r²SCAN+rVV10 gives monoclinic ScAl3N4(010) [wurtzite (11-20)]/orthorhombic InGaN2(010) [wurtzite (10-10)] a work of separation of 1.91 J/m², a shortest distance across of 1.95 Å and an interface dipole of -0.499 eV.